Formula	Space group	Case	Functional	Substitution energy E_sub [eV]
wurtzite-stannite Cu2ZnSiSe4	-	substitutional manganese on the silicon site, 1 in 4	MACE-MPA-0 (machine-learned potential)	0.3
KFeFCl2	P4/mmm	substitutional sulfur on the fluorine site, 1 in 6	PBEsol	3.0